Simulation summary

formula	space group	method	enthalpy of formation [eV/atom]
In₂GaAl₂As₅	I4̄m2	PET-OMAD-S (machine-learned potential)	-0.30